First-principles data

intermetallic Ag4Zn [C2/m], magnesium replacing zinc, 1 out of 7 by r2SCAN => mean density of states in a window of roughly ±0.4 eV centred on EF 0.256 states/eV per atom
AgSr2O2Br [R-3m], (11-20) slab, d_slab = 6.0 Å by r²SCAN+D3(BJ) => ionization energy 3.9 eV
Pt4VS3Se7 [Cm], two-dimensional structure, layer count 2 by rVV10 (remark: doubtful) => E_vac − E_CBM 5.0 eV
ordered YCu2Al1.5Ga0.5 [Amm2] by r2SCAN => formation energy -0.4 eV per atom